orthorhombic Ba₂Ni₂Cu (space group Immm) by DFT (r2SCAN) → intensity reflection coefficient at 450 nm 50 %, intensity reflection coefficient at 550 nm 50 %, intensity reflection coefficient at 633 nm 52 %, intensity reflection coefficient at 650 nm 52 %
monoclinic Sr₆As₂PI₃ (space group C2/m) by r²SCAN+rVV10 shifted to the HSE06 gap → zero-frequency electronic refractive index 2.33, high-frequency dielectric constant 5.41, refractive index n (λ = 589 nm) 2.60, Δn (long-wavelength limit) 0.003, Δn(589 nm) 0.066, photon energy at which the direct absorption coefficient reaches 1 μm⁻¹ 2.31 eV